{"formula": "Sb in place of one Si atom in the top plane of the Si/Ti-terminated Ti5Si3(0001) surface", "xc": "rev-vdW-DF2", "remark": "this method missed its lab check on pure metals", "substitution energy of Sb for Si (Sb referenced to gas-phase SbH₃ minus 3/2 H₂, Si to solid Si) [eV]": -2.05, "E_segr from a like site at 5.1 Å depth to this site (negative if exothermic) [eV]": -1.57}
{"formula": "Si-terminated C49-TiSi₂(021) with one Ti atom 1.0 Å below the surface replaced by Ge", "case": "axes a < c < b, Ge shifts off its nominal site", "xc": "RPBE on rescaled rev-vdW-DF2 geometries", "remark": "the same calculation in rev-vdW-DF2 missed its lab check on pure metals; the real surface would probably be partly covered by its own adatoms; metastable, as the impurity lies lower away from the site", "E_sub (Ge replacing Ti, solid Ge and Ti as references) [eV]": 2.50}
{"formula": "Nb in place of one Ti atom 5.1 Å below the Si/Ti-terminated TiSi(210) surface", "case": "axes b < c < a", "xc": "RPBE on rescaled rev-vdW-DF2 geometries", "remark": "the same calculation in rev-vdW-DF2 missed its lab check on pure metals", "E_sub (Nb replacing Ti, solid Nb and Ti as references) [eV]": 0.19}